CCSD(T)//ωB97X-D3(BJ) run on EI fragmentation BN + e⁻ → B⁺ + N + 2e⁻ in the gas phase, parent molecule: boron mononitride (remark: not checked against measurements) finished: thermochemical onset at 0 K = 12.56 eV
r2SCAN-D4//ωB97X-D3(BJ) run on gas-phase dissociative electron attachment e⁻ + TiCp(OMe)2 → Ti(OMe)2⁻ + Cp (remark: not checked against measurements) finished: thermochemical onset at 0 K = 3.65 eV
HSE06 on r2SCAN geometries run on amorphous ternary oxide containing indium and gallium in a mole ratio of 1 to 1, O atom (bonded to 2 In and 1 Ga; 3.42 Å from the defect) at interstitial H (charge -1; as a hydroxyl; nearest metals In at 2.6 Å, In at 2.7 Å, Ga at 2.8 Å, In at 2.8 Å and In at 3.0 Å) (remark: such values missed their lab check; a learned potential made the glass; the structure isn't a minimum in HSE06; metals trap two of the electrons, and in HSE06 such forms are almost never as stable as charge +1; includes a lasting rearrangement of the glass) finished: ¹⁷O NMR quadrupolar coupling parameter C_Q = 5.93 MHz
r2SCAN+rVV10 run on ZrCp(NMe2)3 adsorbed on dried amorphous SiO2, with strained, exposed Si and 1.4 free OH per nm², coverage 0.69 per nm², intact (remark: this method missed its lab check; partly dissociated, with a bond stretched by over 18%; one small patch, and a learned potential made the glass; the surface is metastable, as it has a lower form; at best metastable, as a reacted form is lower in r2SCAN+rVV10) finished: energy of adsorption, negative when adsorption is favorable = -3.48 eV
PBE0-D3(BJ)//ωB97X-D3(BJ) run on dissociative electron ionisation of an isolated ZnBrI molecule giving neutral ZnI, Br⁺ and 2 outgoing electrons (remark: not checked against measurements) finished: thermochemical onset at 0 K = 15.50 eV
PBEsol ΔSCF on r2SCAN+rVV10 geometries run on uncovered (111) face of rhodium, N atom (in H3NSi3; bonded to 3 Si, and to Rh of the surface) of reacted trisilylamine (split into H3NSi3 (on Rh) and 6 × H (on Rh)), surface coverage 1.01 nm⁻² (remark: its lab check passed, but had no case like this; other products may be lower) finished: N 1s core-level binding energy relative to EF (calibrated against one experimental peak) = 397.26 eV
r2SCAN+rVV10//rev-vdW-DF2 run on elementary step AlF₂* → AlF* + F* at the Al/Co-terminated (110) surface of CoAl (remark: this method puts whole depositions too far uphill; the slab's lower magnetic state isn't used) finished: ΔE_rxn (species adsorbed separately) = 0.42 eV
LC-ωPBE-D3(BJ)/SMD//B3LYP-D4 run on aqueous cleavage of the Si-O bond of Si(OH)3-OCH3 (a cluster model of deposited SiO2) by HF, 1 M etchant, 3 more waters treated explicitly, associative channel, distinct from the lowest-lying path found (remark: this method missed its lab check) finished: effective activation Gibbs energy at 25 °C (maximum rise above the lowest preceding minimum, reactants included) = 81.1 kJ/mol
PBEsol with a finer k-mesh on r2SCAN+rVV10 geometries run on a shorted capacitor of polar (Pca21) Hf0.5Zr0.5O2 (001) between Au(111) electrodes, 8 cation planes thick, ordered alloy, fcc Au strained to fit the film, abrupt single-domain model, polarization counted from cubic fluorite (remark: the same calculation in HSE06 missed its lab check; an electrode reconstructed) finished: n-type SBH (polarization away from the interface) = 2.59 eV, electron Schottky barrier height with polarization pointing toward the interface = 2.54 eV, Schottky barrier for holes ΦBp (P away from the contact) = 1.51 eV, p-type SBH (polarization into the interface) = 1.56 eV
r2SCAN+rVV10 run on NF₃ adsorbed on a β-Si₃N₄(0001) surface terminated with 6.0 OH nm⁻² and 6.0 NH nm⁻², molecular adsorption, coverage 0.67 nm⁻² (remark: the surface is metastable, as it has a lower form) finished: net Bader charge of the adsorbate = -0.01 e, vacuum level shift ΔE_vac due to adsorption = -0.02 eV
PBEsol run on RbBi₂ (space group Fd3̄m, #227), after r2SCAN structural relaxation (remark: without dispersion, so weakly bound layers or chains may lie too far apart) finished: ρ₀λ product (constant mean free path approximation) = 15.1 ×10⁻¹⁶ Ω m²
r²SCAN run on Ca₃Tl₅ (space group Cmcm, #63), geometry optimized at the r²SCAN level, axis convention b < a < c finished: resistivity–mean free path product for transport along a, constant-λ approximation = 25.8 ×10⁻¹⁶ Ω m², product of bulk resistivity and electron mean free path for current along b, with constant mean free path = 28.5 ×10⁻¹⁶ Ω m², c-axis ρ₀λ figure of merit in the constant-mean-free-path approximation = 25.1 ×10⁻¹⁶ Ω m², ρλ product (constant mean free path, from the direction-averaged conductivity) = 26.4 ×10⁻¹⁶ Ω m²